Computed values

When a Pd_Rh center (14-fold site) in rhombohedral Pt3RhSc3 [R-3] (1/4 substitution) is calculated with HSE06, the substitutional energy is -0.26 eV.
When a Cs_K center in orthorhombic perovskite NbKO3 (1/6 substitution) is calculated with LDA (remark: doubtful: it includes the strain energy of another functional's geometry), the substitutional energy is 1.25 eV.
We ran PBEsol on a Hf_Ta center in rhombohedral Mn3Ta2Ge [R-3m] (1/8 substitution) and found that its substitutional energy is -0.17 eV.
When a Ga_Ge center in tetragonal ordered Ge0.5Si0.5O2 [I-4] (1/5 substitution) is calculated with SevenNet-0 (machine-learned potential), the substitutional energy is 1.37 eV.
When a Si_Ga center (12-fold site) in tetragonal Ga5IrU [P4/mmm] (1/20 substitution) is calculated with HSE06, the substitutional energy is 0.08 eV.
When Cl substituting for S (next to 1 Cu and 2 Pt) in CuPtBiS3 [P212121] (1 in 24) is calculated with MACE-MPA-0+D3(BJ) (machine-learned potential), the substitutional energy is 0.16 eV.
We ran PBEsol on vanadium at the Zn position in wurtzite ZnS [P63mc] (1/24 substitution) and found that its substitutional energy is 1.59 eV.
When an Ag_Pd center in trigonal PdK2F6 [P-3m1] (1/6 substitution) is calculated with r2SCAN+rVV10, the substitutional energy is 3.09 eV.